Sc₂Mo₄Al₃C₃ i-MAX phase by r2SCAN → calculated band gap 0.00 eV
Ti2TaB6 [P6/mmm] by r2SCAN → nearest neighbours (B–B) 1.74 Å, nearest neighbours (Ti–B) 2.39 Å, nearest neighbours (Ta–B) 2.40 Å
Al5 Ca1 Ni1 [No. 123] by r2SCAN → width of hyperbolic range 0.00 eV, mean interband ε2 from 800 to 2500 nm 25
4H-copper [No. 194] by r2SCAN → reflectance (450 nm) 63 %, reflectance (550 nm) 71 %, reflectance (633 nm) 71 %, reflectance (650 nm) 71 %
salesite (basic copper iodate) by r2SCAN+rVV10 → magnetic moment 0.00 μB/atom
Ag2 Ir1 Mg8 [No. 12] by r2SCAN → calculated band gap 0.00 eV
Mo3 W1 [No. 223] by r2SCAN → field gradient Vzz (W) 0.00 ×10²¹ V/m², field gradient Vzz (Mo) 3.59 ×10²¹ V/m², field gradient's asymmetry (Mo) 0.00, quadrupole coupling size (Mo) 1.91 MHz, highest NQR line (Mo) 0.572 MHz
Cr1 Te6 Ti3 [No. 148] by r2SCAN → site moments (Cr) 3.61 μB, site moments (Te) -0.10 μB
Fr2K(CO3)2 [C2/m] by r2SCAN → resistivity times mean free path along worst axis 179 ×10⁻¹⁶ Ω m², spin polarisation of current -100 %
S4 Sb1 Y5 [No. 71] by r2SCAN → volume 22.9 Å³/atom
Y2Mn2Ni15 [R-3m] by r2SCAN → formation energy -0.22 eV/atom
Cl6 In2 Rb1 Y1 [No. 146] by HSE06 → calculated least direct gap 4.36 eV, calculated band gap with spin-orbit coupling 4.17 eV